DFT results

Calculations on an Al(Hf) center in HfO2 in No. 29 (charge 0, spin 1/2, about C1 symmetry, nucleus: Hf with 7 O at 2.01 to 2.44 Å, 2.44 Å from the atom with the most spin) with HSE06 hybrid DFT (remark: a lower, rearranged state exists; the electron may be partly the host's own; the isotropic part lacks core polarization) yield an isotropic hyperfine coupling constant of ¹⁷⁷Hf of -10.1 MHz and a ¹⁷⁷Hf anisotropic hyperfine parameter b (A∥ = a + 2b) of -0.28 MHz.